DFT results

Compound  Symmetry  Functional  Remark  ΔH_mix relative to Ag3Bi3ZrS8 (R-3m) and Na3Bi3ZrS8 (R-3m) [meV per atom]
NaAg2Bi3ZrS8  C2/m  mBEEF  doubtful: it includes the strain energy of another functional's geometry  -0.152